amorphous InGaZnO4 of low density (5.24 g/cm³), O atom (bonded to 1 In, 1 Ga and 2 Zn; 3.52 Å from the defect) at an O vacancy (charge 0; the missing O was bonded to 1 Ga and 2 Zn; nearest metals Ga at 1.6 Å, Zn at 1.7 Å, Zn at 2.1 Å, Zn at 2.9 Å and Ga at 3.0 Å) by HSE06 on r2SCAN geometries (remark: such values missed their lab check; a learned potential made the glass; includes a lasting rearrangement of the glass) => oxygen-17 quadrupolar coupling C_Q 1.30 MHz